Calculated properties

* PtNi3Si4 (platinum nickel silicide) in Pmc2_1, No. 26: AM05 density of states within about 0.4 eV of the Fermi level 0.288 states/eV per atom
* AlSb (aluminum antimonide) in Cmc2_1, No. 36, neutral missing antimony atom, under +0.5% of biaxial strain in the (11-20) plane, 32-atom cell: PBEsol mean outward shift of the defect site's first shell of neighbours -0.233 Å, largest shift of a host atom 0.986 Å
* TiNbO4 (titanium niobium oxide) in Imm2, No. 44, (100) facet, 3.9 Å film: LDA (remark: doubtful: it includes the strain energy of another functional's geometry) surface energy 0.65 J/m2
* PtPdTe4 in P21/c: WC (remark: doubtful: it includes the strain energy of another functional's geometry) formation energy -0.28 eV/atom
* ordered NiGe0.5Si0.5 in P2_1, No. 4, (100) facet, 13.7 Å film: r2SCAN (remark: doubtful: it includes the strain energy of another functional's geometry) surface energy 0.58 J/m2
* TiW2CN2 in P-6m2, neutral W-on-Ti antisite, 24-atom cell: PBEsol density of states within about 0.4 eV of the Fermi level 0.150 states/eV per atom
* Hf2Ti3CN4 in R-3m, No. 166, neutral hafnium-on-titanium antisite defect (site 1 of 2), 40-atom cell: PBEsol density of states within about 0.4 eV of the Fermi level 0.341 states/eV per atom
* MgCdZn6O8 in Cm: MACE-MPA-0 (machine-learned potential) volume 12.9 Å³/atom
* Li3AlGa2O6 (lithium aluminum gallium oxide) in C2/m, No. 12, (100) facet, 8.4 Å film: PBE+D3(BJ) work function 5.14 eV
* ordered ZnTe0.25Se0.5S0.25 in P-42m, No. 111, neutral zinc self-interstitial, 32-atom cell, from the pure elements: PET-OMAD-S (machine-learned potential) formation energy 2.34 eV
* LaMnSi2 in Cmcm, (001) surface, 4.0 Å film: PBE surface energy 1.35 J/m2
* rock-salt ZnO: PBE+D3(BJ) formation energy -1.33 eV/atom [experiment: ZnO (P63mc): formation enthalpy -348.28 kJ/mol (298.15 K)]
* Pt2Si (platinum silicide) in P-62m, No. 189, (10-10) facet, 5.6 Å film: r2SCAN surface energy 1.68 J/m2
* ordered Sn0.0625Si0.4375Ge0.5 in I-4m2, No. 119, neutral hydrogen interstitial defect, 32-atom cell, from the pure elements: r²SCAN+D3(BJ) (remark: doubtful: it includes the strain energy of another functional's geometry) formation energy 1.54 eV
* hcp Al in P63/mmc, (0001) surface, 11.7 Å film: PBE work function 3.90 eV [experiment: Al (phase not stated): work function 4.28 eV (polycrystal or average over low-index faces)]
* CaHgF2I2 in R-3m, No. 166: PBEsol volume 24.9 Å³/atom
* Hf3ZrSn2O2 in C2: PBEsol density of states within about 0.4 eV of the Fermi level 0.596 states/eV per atom
* CaF2-type CoSi2, substitutional arsenic on the silicon site, 1 in 16: PBE (remark: doubtful: it includes the strain energy of another functional's geometry) substitution energy 0.85 eV
* Fe2CoAu in Pmmm, (110) surface, 4.3 Å film: LDA (remark: doubtful: it includes the strain energy of another functional's geometry) surface energy 2.04 J/m2
* LiNbS3 (lithium niobium sulfide) in R3c, No. 161: PBE lattice constant a 6.323 Å, lattice constant c 17.00 Å, density 3.318 g/cm³, mean distance to the nearest neighbour 2.362 Å, shortest distance between two atoms 2.316 Å
* ordered Ta0.5Nb0.5P in Cm, No. 8, neutral missing phosphorus atom (site 4 of 6), 36-atom cell, from the pure elements: r2SCAN formation energy 4.44 eV
* Au2InSn2Sb (gold indium tin antimonide) in P-4m2, No. 115: PBEsol density of states within about 0.4 eV of the Fermi level 0.407 states/eV per atom
* ordered In0.6Al0.4P0.6As0.4 in Cm, No. 8: PBEsol electron effective mass 0.08 m_e
* Rb2PdTe2 (rubidium palladium telluride) in Immm, No. 71, (100) facet, 5.9 Å film: SevenNet-l3i5 (machine-learned potential) surface energy 0.34 J/m2